reaction Cl2* → 2 Cl* on Si-terminated NbSi2(10-12); optB88-vdW//rev-vdW-DF2 (remark: the same calculation in rev-vdW-DF2 missed its lab check; no saddle, as the path falls straight to the products; a reactant or product has no intact minimum); apparent barrier along the proposed path, referenced to the gas-phase reactant -0.72 eV